DFT results

(100) tetragonal Pt₄Cu₅ surface [I4/mmm], 3.9 Å slab; HSE06 (remark: doubtful); electronic density of states near the Fermi level (within about 0.2 eV): 0.404 states/eV per atom
Mg3ScNi4 [P4/mmm]; BLYP; electronic density of states near the Fermi level (within about 0.2 eV): 0.576 states/eV per atom
RbBeCl3 (rubidium beryllium chloride) [No. 12], K-for-Rb substitution, substituted fraction x = 1/6; GW (G₀W₀@r2SCAN); computed maximum bandgap in the neighbourhood of the Fermi energy: 8.301 eV; computed energy gap between occupied and unoccupied states: 8.301 eV
(110) tetragonal NbRh₂Al surface [P4/mmm], 4.1 Å slab; PBEsol; electron work function: 4.54 eV
monoclinic PdZrWSe₆ [Cm], nanosheet, 1 layer thick; rVV10; cleaving energy: 0.47 J/m2
(100) monoclinic Mg₃Hf₂TaN₆ surface [C2/m], 19.9 Å slab; PBEsol; surface energy σ: 1.33 J/m2
(110) tetragonal Sc₂IrPt surface [P4/mmm], 6.8 Å slab; r²SCAN; electron work function: 3.98 eV
Pd4Ni4Ge5Si3 [Pm]; BEEF-vdW; electronic density of states near the Fermi level (within about 0.4 eV): 0.315 states/eV per atom
monoclinic TaW₃S₅Se₃ [Pm], neutral Va_S center (site 2 of 5), 24-atom supercell; SOGGA; electronic density of states near the Fermi level (within about 0.4 eV): 0.298 states/eV per atom
tetragonal Al₅NP₄ [I4̄], neutral Va_Al center (next to 4 P), 30-atom supercell, elemental reference states; rMS-RPBEl (remark: doubtful: it includes the strain energy of another functional's geometry); defect formation enthalpy ΔHf: 4.76 eV
monoclinic Ti₃CuAl₂ [P2/m], neutral Va_Al center (site 2 of 3), 24-atom supercell, elemental reference states; PET-MAD-S 1.6 (machine-learned potential); defect formation enthalpy ΔHf: 2.74 eV
HgIn4P4S [R3m], Se substituting for S, 1 in 4; r²SCAN; lattice parameter a: 4.182 angstrom; unit-cell edge length c: 51.42 angstrom; doped-site bond distance d_avg, averaged over the 4 nearest neighbours: 2.690 angstrom; volume change per atom: 0.550 %
MoVTe4 [Cm], sheet, 1 layer; r2SCAN+D3(BJ) (remark: doubtful); electron work function: 4.93 eV
MnP-type WP [Pnma], (010) surface, 8.1 Å film; r2SCAN+SOC; electronic density of states near the Fermi level (within about 0.2 eV): 0.568 states/eV per atom
tetragonal FeCu₄S₄ [I4̄2m]; PBEsol; electronic density of states near the Fermi level (within about 0.4 eV): 0.404 states/eV per atom; spin polarization around the Fermi energy: 39.97 %; maximum site-projected spin moment: 2.899 Bohr magnetons
triclinic Mg₄ZnSTe₃Se [P1]; r2SCAN+rVV10; energy of mixing ΔE_mix (reference states: Mg₄ZnSSe₄ and Mg₄ZnSTe₄, both in space group P1): 9.995 meV per atom